Simulation summary

crystal, space group, system, functional, result
Hg₂TaF₆, Cmmm, -, r²SCAN+rVV10, fraction of daylight transmitted by a 10-nm-thick film 85 %
rhombohedral CrGeTe₃ (0001)/tetragonal TlSe (110) junction, -, -, r²SCAN+rVV10 with HSE06 band edges, valence band offset Ev(CrGeTe₃) − Ev(TlSe) -0.47 eV; conduction band offset Ec(CrGeTe₃) − Ec(TlSe) -0.39 eV
SrAu₄In₄, P4₂/nmc, 197Au Mössbauer parameters, DFT-r2SCAN, quadrupole splitting (QS) at the Au site -1.37 mm/s; electric field gradient (EFG) Vzz at gold nuclei -12.7 ×10²¹ V/m²; EFG asymmetry parameter η at the Au site 0.32
BaIr₂Zn₅, Immm, -, DFT-r2SCAN, Ir quadrupolar coupling magnitude 78.5 MHz; highest zero-field quadrupole resonance frequency of the Ir nuclei 42.9 MHz
SrIrO₄, Pbcm, -, DFT-r2SCAN, electric field gradient (EFG) Vzz at iridium nuclei -52.2 ×10²¹ V/m²; EFG asymmetry parameter η at the Ir site 0.19
RbAuZrTe₃, P2₁/m, 197Au Mössbauer parameters, r²SCAN+rVV10, quadrupole splitting (QS) at the Au site 0.56 mm/s; electric field gradient (EFG) Vzz at gold nuclei 5.03 ×10²¹ V/m²; EFG asymmetry parameter η at the Au site 0.51
NaLiNb₂Te₄, P3̄m1, -, r²SCAN shifted to the HSE06 gap, direct absorption edge (α = 10 μm⁻¹) 1.57 eV
Tb/c-BN (110) stack, -, -, DFT-r2SCAN, γ_int 0.59 J m⁻²